Simulation summary

* CsK₃S₄Se₂ in Cm, no. 8: PBEsol mean nearest-neighbor distance d_NN(Se) 2.251 Å, mean nearest-neighbor distance d_NN(S) 2.251 Å
* K2SeS2 in Cmc21: PBEsol mean nearest-neighbor distance d_NN(Se) 2.258 Å
* Tl3AsSeS2 in Cm: r2SCAN mean nearest-neighbor distance d_NN(Se) 2.420 Å, mean nearest-neighbor distance d_NN(S) 2.248 Å
* Li₃PS₂Se₂ in Fmm2, no. 42: LDA mean nearest-neighbor distance d_NN(Se) 2.198 Å
* PbGe3SSe3 in Pm: rev-vdW-DF2 mean nearest-neighbor distance d_NN(Se) 2.585 Å